Formula & Case & Method & Remark & Quadrupole coupling C_Q of ¹⁷O [MHz] \\
\hline
melt-quenched amorphous InGaZnO₄ (quench rate 270 K/ps) & O atom (bonded to 3 Ga and 1 Zn; to 3 Ga without the defect; 3.77 Å from the defect) at an O vacancy (charge +2; the missing O was bonded to 1 In, 2 Ga and 1 Zn; nearest metals Ga at 2.1 Å, In at 2.2 Å, Ga at 2.3 Å, Zn at 2.4 Å and Ga at 3.6 Å) & LAK on r²SCAN geometries & such values missed their lab check; a learned potential made the glass & -3.95 \\
In-Ga-Zn oxide (amorphous, 4:2:3 metal atomic ratio) & O atom (bonded to 1 In and 2 Zn; to 1 In, 1 Ga and 2 Zn without the defect; 2.80 Å from the defect) at an O vacancy holding one H (charge +1; as H on metal; the missing O was bonded to 1 In, 1 Ga and 1 Zn; nearest metals Ga at 1.9 Å, Zn at 2.3 Å, In at 2.6 Å, Zn at 3.0 Å and In at 3.5 Å) & HSE06 on r²SCAN geometries & such values missed their lab check; a learned potential made the glass & 3.86 \\